DFT results

| crystal | theory | remark | result |
|---|---|---|---|
| amorphous SiO2–Y2O3–P2O5 (81.7 mol% SiO2, 10.1 mol% Y2O3, 8.3 mol% P2O5) | r2SCAN+rVV10 | a learned potential made the glass | density 2.768 g/cm³; Young's modulus 68.6 GPa; mean coordination of the cations 4.32; mean bond length 1.764 Å; formation energy -3.02 eV/atom |
| amorphous Co62Hf16B22 (at.%) | r2SCAN | a learned potential made the glass | density 10.05 g/cm³; mean coordination 11.7; mean bond length 2.493 Å; formation energy -0.150 eV/atom |
| amorphous HfO2-SiO2-TiO2 (molar ratio 64:30:6) | r2SCAN+rVV10 | a learned potential made the glass | density 6.840 g/cm³; Young's modulus 116 GPa; mean coordination of the cations 5.51; mean bond length 1.989 Å; formation energy -3.44 eV/atom |
| amorphous Si0.95Mg0.05O1.52N0.29 | r2SCAN+rVV10 | a learned potential made the glass | density 2.406 g/cm³; Young's modulus 88.1 GPa; mean coordination of the cations 4.00; mean bond length 1.671 Å; formation energy -2.60 eV/atom |